a free-standing (111) film of 6 cation layers cut from polar orthorhombic (Pca21) HfO2, polar axis c, with 1 × (OH⁻ added on the positive face and H⁺ added on the negative face), doped with 2 Y for Hf and 1 O vacancy per 45 Å² cell, dopants in the outermost cation layer at the polarization's negative face by r2SCAN+rVV10 (remark: this method missed its lab check; includes a lasting rearrangement of the host) => dopant segregation energy E_seg referenced to the film's middle layers (negative when segregation is favoured) -0.899 eV per Y
m-Hf0.5Zr0.5O2 (001) slab in vacuum (P21/c, 6 cation layers), Hf and Zr in alternate planes, 2×1 cell, bare, doped with 1 Y for Hf and 1 interstitial H per 53 Å² cell, dopants in the outermost cation layer at the face with the lower vacuum level before doping by one-shot HSE06 on r2SCAN+rVV10 orbitals and geometries (remark: the same calculation in r2SCAN+rVV10 missed its lab check) => dopant segregation energy E_seg referenced to the film's middle layers (negative when segregation is favoured) -1.749 eV per Y